Compound & Method & Remark & Result \\
\hline
ScS (100)/Nb3Si (100) interface & r2SCAN+rVV10 & - & interfacial work of separation 2.21 J m⁻²; d_min (film–substrate) 2.47 Å; contact potential difference (CPD) -0.850 eV \\
Pnnm FeAs2(010) on I-42d CuInSe2(103) & r2SCAN+rVV10 with HSE06 band edges & - & valence band discontinuity ΔEv (positive if higher in FeAs2) -0.263 eV; conduction band discontinuity ΔEc (positive if higher in FeAs2) 0.319 eV \\
Ga3Ba in contact with amorphous SiO2 & DFT (r2SCAN) & a learned potential made the glass & effective work function 2.80 eV; work function of the metal surface exposed by separating the interface 2.28 eV; unrelaxed work of adhesion 1.29 J m⁻² \\
Fm-3m Ag(111) on Fm-3m K2PtCl6(111) & r2SCAN+rVV10 & this method failed a lab check: work of separation & interfacial work of separation 0.649 J m⁻² \\
Bi (01-12)–SnO monolayer interface & r2SCAN+rVV10 with HSE06 band edges & this method failed a lab check: a barrier's change between two contacts, against spectra & φBn 1.86 eV; φBp 2.13 eV \\
Bi2Te2S (0001)/monoclinic BiVO4 (010) interface & r2SCAN+rVV10 & - & interfacial work of separation 0.309 J m⁻²; d_min (film–substrate) 3.16 Å; interface dipole -0.357 eV \\
MgBr2 on Mo0.75W0.25Te2 & r2SCAN+rVV10 & - & interlayer binding energy per unit area 11.8 meV/Å^2; separation between the two sheets 3.73 Å; interface dipole -0.111 eV \\
ZrTe2 (0001)/BaSe (100) & r2SCAN+rVV10 with HSE06 band edges & this method failed a lab check: a barrier's change between two metals on one substrate & φBn 2.23 eV; φBp 0.439 eV \\